## Ag(C$_6$H$_6$N$_4$)(PF$_6$) [P$\bar{1}$, no. 2]
r2SCAN+rVV10 results
electron effective mass at 8° from [1$\bar{1}$0]: 0.84 mₑ
electron effective mass at 9° from [110]: 3.6 mₑ

## Sc$_2$Se$_3$ [Immm, no. 71]
r²SCAN results
electron effective mass along the a axis: 0.26 mₑ
electron effective mass along c: 0.59 mₑ
electron effective mass along [010]: 1.7 mₑ

## NaLi$_2$BiBr$_6$ [R3, no. 146]
r2SCAN+rVV10 results
effective mass of electrons in the (001) plane: 0.86 mₑ
electron effective mass along c: 3.1 mₑ

## PtCrHfO6 [P42nm]
r²SCAN results
effective mass of electrons in the (001) plane: 2.8 mₑ
electron effective mass along c: 8.5 mₑ

## MgZn$_3$Te$_4$ [I$\bar{4}$2m, no. 121]
r2SCAN+rVV10 results
effective mass of electrons in the (001) plane: 0.15 mₑ
electron effective mass along c: 0.16 mₑ

## AcH2Br [P-3m1]
r2SCAN+rVV10 results
effective mass of electrons in the (001) plane: 1.0 mₑ
electron effective mass along c: 1.9 mₑ

## Ag$_2$BeSnSe$_4$ [I$\bar{4}$, no. 82]
r2SCAN+rVV10 results
effective mass of electrons in the (001) plane: 0.14 mₑ
electron effective mass along c: 0.13 mₑ

## Pr2O2S [P-3m1]
r²SCAN results
effective mass of electrons in the (001) plane: 0.61 mₑ
electron effective mass along c: 0.85 mₑ

## Cs3Pu(PO4)2 [C2/m]
r²SCAN results
electron effective mass along [010]: 7.6 mₑ

## Mg$_3$InGaO$_6$ [R3m, no. 160]
r²SCAN results
effective mass of electrons in the (001) plane: 0.32 mₑ
electron effective mass along c: 0.36 mₑ

## NiIrSbO$_6$ [P4$_2$nm, no. 102]
r2SCAN+U results
effective mass of electrons in the (001) plane: 1.6 mₑ
electron effective mass along c: 18 mₑ

## K$_2$UO$_2$F$_4$ [C2/m, no. 12]
r²SCAN results
electron effective mass along c: 26 mₑ

## BaMgHgF6 [Imma]
r²SCAN results
electron effective mass along [010]: 0.62 mₑ
electron effective mass along the a axis: 0.70 mₑ
electron effective mass along c: 0.77 mₑ

## TlGdMnSe3 [Cmcm]
r2SCAN+rVV10 results
electron effective mass along c: 2.7 mₑ
electron effective mass along the a axis: 4.5 mₑ
electron effective mass along [010]: 7.4 mₑ

## GaGeTe [R-3m]
r2SCAN+rVV10 results
effective mass of electrons in the (001) plane: 0.22 mₑ
electron effective mass along c: 0.24 mₑ

## TlPu2O6 [P-31m]
r²SCAN results
effective mass of electrons in the (001) plane: 1.8 mₑ
electron effective mass along c: 2.7 mₑ

## AgFe(CO$_3$)$_2$ [R$\bar{3}$, no. 148]
r2SCAN+U results
effective mass of electrons in the (001) plane: 7.5 mₑ

## C$_4$H$_{12}$N$_6$O$_3$ [P$\bar{1}$, no. 2]
r2SCAN+rVV10 results
effective electron mass along a direction 14° from [010]: 8.6 mₑ
effective electron mass at 15° to the a direction: 22 mₑ

## Sr$_3$P$_2$ [I$\bar{4}$2d, no. 122]
r2SCAN+rVV10 results
effective mass of electrons in the (001) plane: 0.42 mₑ
electron effective mass along c: 0.25 mₑ

## Mg$_2$MnPuO$_6$ [R3, no. 146]
r2SCAN+U results
effective mass of electrons in the (001) plane: 2.8 mₑ
electron effective mass along c: 1.0 mₑ

## HgAs$_2$O$_6$ [P$\bar{3}$1m, no. 162]
r²SCAN results
effective mass of electrons in the (001) plane: 0.23 mₑ
electron effective mass along c: 0.24 mₑ

## LiTlMnCl4 [P21/m]
r2SCAN+U+rVV10 results
electron effective mass along [010]: 1.3 mₑ
conduction-band effective mass 5° off the bc-plane normal: 1.8 mₑ
electron m* at 5° relative to the c axis: 2.8 mₑ

## CaC2-III [C2/m]
r²SCAN results
effective electron mass at 31° to the a direction: 0.39 mₑ
electron m* at 31° relative to the a–b plane normal: 0.61 mₑ
electron effective mass along [010]: 0.64 mₑ

## TlLa$_2$AgS$_4$ [Cmcm, no. 63]
r2SCAN+rVV10 results
electron effective mass along the a axis: 0.46 mₑ
electron effective mass along [010]: 1.1 mₑ